Relaxed structures from a DFT study of Mg on Ga's site next to interstitial Ga in Ga2O3 (C2/m); on the Ga site with 6 O at a mean 2.00 Å

They can include metastable forms, forms that only their symmetry keeps from distorting, and reference structures, such as a clean host or a free molecule. Many lattices were held, and may come from another functional. Learned potentials proposed many of the starting structures, and made any amorphous part.

A supercell with the defect (68 Ga, 1 Mg and 102 O atoms, charge +1, net moment 1 μB), relaxed in HSE06:
171
Lattice="-3.3507 -4.5598 -11.2842 -1.3888 -12.1593 5.641 -10.8679 6.0797 -5.6454" pbc="T T T"
Ga -13.514 1.498 -15.271
O -13.018 -4.573 -13.506
O -13.031 -1.534 -13.501
O -13.072 1.5 -13.494
Ga -10.174 -0.005 -12.957
Ga -10.174 -3.046 -12.936
O -9.196 -1.525 -12.656
O -9.19 -4.568 -12.646
Ga -13.405 -6.078 -12.354
Ga -13.383 -3.045 -12.357
Ga -13.383 -0.021 -12.332
O -5.392 -4.574 -11.659
O -11.506 0.01 -11.65
O -11.512 -6.08 -11.562
O -11.51 -3.048 -11.648
O -13.559 -4.578 -10.961
O -13.57 -7.585 -10.948
O -7.443 -6.085 -10.894
O -7.477 -3.072 -10.897
O -13.558 -1.53 -10.935
Ga -5.595 -3.083 -10.261
Ga -11.684 -10.648 -10.248
Ga -11.692 -7.634 -10.246
Ga -5.538 -6.101 -10.229
Ga -11.698 -4.528 -10.234
Ga -11.679 -1.505 -10.234
Ga -11.67 1.525 -10.236
O -9.8 -7.575 -9.871
O -3.637 -6.094 -9.911
O -9.8 -4.571 -9.869
O -9.769 -1.514 -9.908
O -9.756 1.531 -9.921
Ga -8.792 -9.105 -9.629
Ga -8.772 -6.073 -9.621
Ga -8.805 -3.038 -9.588
Ga -8.783 0.004 -9.613
O -12.051 -12.155 -9.079
O -12.007 -9.124 -9.086
O -5.887 -7.609 -9.071
O -5.904 -4.589 -9.069
O -11.984 -3.03 -9.082
O -5.95 -1.552 -9.148
O -12.012 0.018 -9.091
O -12.002 3.05 -9.086
O -12.101 -6.095 -8.868
O -8.332 -12.17 -7.857
O -8.262 -9.144 -7.878
O -8.375 -6.067 -7.837
O -8.249 -2.99 -7.842
O -8.31 0.012 -7.839
Ga -13.714 -6.096 -7.658
Ga -5.599 -1.588 -7.377
Ga -5.443 -10.646 -7.331
Ga -11.561 -9.14 -7.317
Ga -5.396 -7.617 -7.309
Ga -5.395 -4.574 -7.309
Ga -11.591 -3.008 -7.293
Ga -11.586 0.018 -7.312
Ga -11.571 3.054 -7.302
Ga -11.123 -6.07 -7.216
O -4.447 -12.162 -7.01
O -10.573 -10.648 -7.024
O -4.423 -9.144 -7.026
O -10.454 -7.704 -7.014
O -4.419 -6.093 -7.02
O -10.45 -4.437 -7.014
O -4.458 -3.006 -7.047
O -10.585 -1.495 -7.026
O -10.586 1.533 -7.022
O -10.577 4.574 -7.032
Ga -8.686 -13.66 -6.661
Ga -8.657 -10.645 -6.718
Ga -8.568 -7.639 -6.706
Ga -8.567 -4.507 -6.676
Ga -2.546 -3.071 -6.705
Ga -8.697 -1.498 -6.668
Ga -8.701 1.528 -6.674
O -12.649 -6.097 -6.074
O -6.787 -13.687 -6.018
O -6.771 -10.655 -6.032
O -12.91 -9.078 -6.027
O -6.75 -7.587 -6.028
O -6.738 -4.55 -6.008
O -12.861 -3.076 -5.969
O -6.796 -1.521 -5.971
O -6.822 1.527 -5.981
O -8.854 -12.17 -5.298
O -8.812 -9.126 -5.307
O -8.815 -6.062 -5.297
O -2.695 -4.553 -5.284
O -8.808 -3.011 -5.258
O -8.842 0 -5.268
O -8.842 3.045 -5.278
O -2.745 -1.614 -5.192
Ga -6.975 -12.166 -4.635
Ga -6.961 -9.098 -4.617
Ga -13.005 -7.612 -4.601
Ga -6.934 -6.068 -4.588
Ga -6.947 -3.029 -4.564
Ga -6.94 0.007 -4.624
Ga -6.951 3.058 -4.6
O -4.85 0.001 -4.425
O -5.086 -15.269 -4.324
O -5.066 -12.17 -4.29
O -5.072 -9.065 -4.336
O -11.108 -7.605 -4.274
O -5.034 -6.074 -4.298
O -11.126 -4.568 -4.256
O -5.045 -3.077 -4.259
O -11.166 -1.527 -4.266
O -11.158 1.516 -4.266
Ga -4.144 -13.745 -4.145
Ga -4.13 -10.594 -4.142
Ga -10.128 -9.128 -3.984
Ga -4.027 -7.582 -3.974
Ga -10.124 -6.081 -3.973
Ga -4.026 -4.585 -3.973
Ga -10.169 -3.035 -3.984
Ga -10.189 -0.009 -3.981
Ga -10.173 3.03 -3.981
Ga -4.08 -1.608 -3.843
O -7.366 -10.631 -3.522
O -7.32 -7.58 -3.456
O -7.299 -4.551 -3.434
O -7.191 -1.483 -3.417
O -7.192 1.502 -3.445
O -3.456 -10.523 -2.458
O -3.491 -13.867 -2.421
O -9.688 -9.125 -2.202
O -3.531 -7.521 -2.25
O -9.694 -6.079 -2.2
O -3.586 -4.541 -2.201
O -9.676 -3.027 -2.214
O -3.589 -1.527 -2.129
O -3.601 1.514 -2.125
Ga -7.007 -10.565 -1.748
Ga -6.837 -7.603 -1.678
Ga -6.828 -4.566 -1.663
Ga -6.838 -1.522 -1.615
O -6.105 -12.155 -1.517
O -5.924 -9.152 -1.435
O -5.85 -6.083 -1.385
O -11.965 -4.547 -1.392
O -5.853 -3.041 -1.347
Mg -3.948 -9.097 -1.072
Ga -3.926 -6.101 -1.067
Ga -10.047 -4.559 -1.074
Ga -10.055 -7.596 -1.05
Ga -3.935 -3.07 -1.001
Ga -3.945 -0.01 -0.977
Ga -4.697 -12.142 -0.362
O -8.177 -7.588 -0.362
O -2.03 -6.057 -0.361
O -8.17 -4.548 -0.366
O -2.031 -3.036 -0.352
O -4.084 -7.528 0.37
O -10.224 -6.064 0.357
O -4.102 -4.534 0.366
O -4.125 -10.586 0.5
Ga -2.162 -10.599 1.04
Ga -2.221 -7.604 1.02
Ga -2.203 -4.57 1.046
O -6.436 -9.065 1.381
O -6.433 -6.057 1.371
Ga -5.409 -7.554 1.642
Ga -5.469 -10.536 1.798
O -2.51 -12.16 2.153
O -2.554 -9.113 2.208
O -2.533 -6.083 2.193
Ga -2.089 -12.148 3.958
Ga -2.102 -9.111 3.967
